Computed values

With PBE+D3(BJ), we obtain for a (100)-oriented surface of rubidium trisulfide (Rb2S3) (Cmc21, orthorhombic) (15.1 Å film) an E_vac − E_CBM of 2.66 eV.
Calculations on the (11-20) surface of BaPbSSe (R3m) (9.0 Å film) with PBEsol yield an E_vac − E_CBM of 2.24 eV.